Simulation summary

NbFeGe (Ima2); GGA-PBE; largest spin moment on one atom: 1.790 μB
Mn₂InAsO₆ (Cmcm); PBE+U; largest spin moment on one atom: 4.610 μB
MnZnOS (P3m1), -1.5% uniaxial deformation along [0001]; TASK; largest spin moment on one atom: 4.529 μB
rhodochrosite (manganese carbonate); GGA-PBEsol (remark: not the ground state); largest spin moment on one atom: 4.172 μB; vs measured: ordered moment = 5 μB (calcite, for Mn)
LiMn₂O₃F (Pnma); PBE+U; largest spin moment on one atom: 3.930 μB
TiMn₃O₆ (R3); HSEsol; largest spin moment on one atom: 3.985 μB
RbVCl3 (P63/mmc), +2.25% biaxial strain in the (0001) plane; LDA; largest spin moment on one atom: 2.053 μB; energy relative to the unstrained cell: 4.370 meV/atom; mean in-plane stress, positive in tension: 1.300 GPa; vs measured: unstrained RbVCl3 (P63/mmc): ordered moment = 2.3 μB (for V, extrapolated to 0 K)
Y₁₂Co₆Pb (Im3̄); GGA-PBE; largest spin moment on one atom: 0.000 μB
RbVReO₆ (Ima2); r²SCAN; largest spin moment on one atom: 0.960 μB
Hf2MoTiO8 (P-4m2); GGA-PBEsol (remark: doubtful); largest spin moment on one atom: 1.601 μB
vanadium monoxide (VO) (I4/mmm); LAK; largest spin moment on one atom: 2.546 μB
NaMg₄VO₇ (P6₃mc); r²SCAN; largest spin moment on one atom: 0.000 μB
EuAl₄ (I4/mmm); GGA-PBE; largest spin moment on one atom: 6.542 μB
Sr2MnTeO6 (I4/m); HSE (remark: not the ground state); largest spin moment on one atom: 4.129 μB
LiV₆O₁₅ (Cm); PBE+U; largest spin moment on one atom: 0.980 μB
mawbyite (H₂PbFe₂As₂O₁₀), spin-polarized, FM; PBEsol+U; largest spin moment on one atom: 4.326 μB
Ce2NAs (P3m1); WC; largest spin moment on one atom: 1.108 μB
VZr2F11 (Ibam); r²SCAN; largest spin moment on one atom: 1.850 μB
VMoO5, sheet, +2% uniaxial strain in its plane, at right angles to a shortest lattice vector; r²SCAN (remark: doubtful); largest spin moment on one atom: 0.628 μB
Ba₃Os₂MnO₉ (P3m1); PBE+U; largest spin moment on one atom: 4.560 μB
Rb₃YV₂O₈ (P3̄m1); PBE+U; largest spin moment on one atom: 0.000 μB
ilmenite-type SnMnO₃ (R3̄), at p = 2.5 GPa; r2SCAN+rVV10; largest spin moment on one atom: 4.504 μB
KFeHf₂O₆ (Amm2); LDA; largest spin moment on one atom: 3.801 μB
hedenbergite (CaFeSi₂O₆); r2SCAN+rVV10; largest spin moment on one atom: 3.681 μB
cobalt(II) oxide (CoO) (I4̄m2); LDA+U; largest spin moment on one atom: 2.562 μB; vs measured: CoO (NaCl type): ordered moment = 3.8 μB (for Co, low temperature, type 2 structure, moment 11.5 deg from [001], neutron diffraction)
Na₄RuIrO₆ (C2), at p = 2 GPa; PBE0@PBE; largest spin moment on one atom: 1.512 μB
WCrRuB₂ (Pnnm); GGA-PBE; largest spin moment on one atom: 0.410 μB
LaGdO₂Te (P3m1); LDA; largest spin moment on one atom: 6.860 μB
Ba₃NiP₂O₉ (P6₃/mmc); r²SCAN; largest spin moment on one atom: 1.740 μB
MoVS₂Se₂ (P3m1), +2.4% biaxial strain in (0001), no Poisson relaxation; PBE+D3(BJ); largest spin moment on one atom: 0.764 μB; energy relative to the unstrained cell: 14.29 meV/atom; mean in-plane stress, positive in tension: 5.100 GPa
VCuBr₂F (P2/m), at p = 10 GPa; r²SCAN; largest spin moment on one atom: 2.611 μB
EuCoTl (Pnma); PBE+U; largest spin moment on one atom: 6.780 μB